DFT results

Sb2SeTe2, sheet by mTASK => ionisation energy 5.11 eV
ordered Sb2Se0.5Te2.5, free-standing 2D crystal by DFT (PBEsol) => ionisation energy 4.91 eV